r2SCAN+rVV10 run on BaLa3Se4 in P63/mmc finished: interband contribution to ε2 at 0.5 eV = 37, interband contribution to ε2 at 0.75 eV = 17, interband contribution to ε2 at 1 eV = 7.6, interband contribution to ε2 at 1.25 eV = 2.5, interband contribution to ε2 at 1.5 eV = 1.8, interband contribution to ε2 at 2 eV = 2.1
r2SCAN meta-GGA run on CuCd2GaS4 in Cm finished: electron band mass = 0.16 m_0